When interstitial O near the interface of amorphous HfO2 on amorphous In3GaZn2O8 (5.8 Å into the amorphous In3GaZn2O8 from interface 2, bonded to 1 O at charge +2, bonded to 1 Ga + 2 In + 1 Zn at charge -2) is calculated with HSE06 (remark: one site in one model; a metastable level; the glass itself may hold the carrier; the defect moves or rebonds away from this site; not converged with the cell's size; this method missed its lab check; includes rebonding), the charge transition level above the a-In3GaZn2O8 VBM for +1 → 0, at the fixed geometry of the initial charge state is 2.78 eV, the E(q = 0, geometry of q = +1) − E(q = 0, relaxed geometry) is 2.09 eV and the mass-weighted displacement ΔQ between charge states +1 and 0 is 23.5 amu^½ Å.